Simulation summary

[r2SCAN+rVV10] amorphous Ge38Sb22Te40 (remark: a learned potential made the glass; this method failed its lab check; its conductivities tend to be low): thermal conductivity (Allen-Feldman, 100 K) = 0.148 W/(m·K), thermal conductivity (Allen-Feldman, 150 K) = 0.154 W/(m·K), thermal conductivity (Allen-Feldman, 200 K) = 0.157 W/(m·K), thermal conductivity (Allen-Feldman, 250 K) = 0.158 W/(m·K), thermal conductivity (Allen-Feldman, 400 K) = 0.159 W/(m·K), thermal conductivity (Allen-Feldman, 500 K) = 0.160 W/(m·K)
[r2SCAN+rVV10] melt-quenched amorphous Si20.8Ca13.5La4.2O61.5 (remark: a learned potential made the glass; this method failed its lab check; its conductivities tend to be low): thermal conductivity (Allen-Feldman, 100 K) = 0.432 W/(m·K), thermal conductivity (Allen-Feldman, 150 K) = 0.576 W/(m·K), thermal conductivity (Allen-Feldman, 200 K) = 0.668 W/(m·K), thermal conductivity (Allen-Feldman, 250 K) = 0.731 W/(m·K), thermal conductivity (Allen-Feldman, 400 K) = 0.837 W/(m·K), thermal conductivity (Allen-Feldman, 500 K) = 0.874 W/(m·K)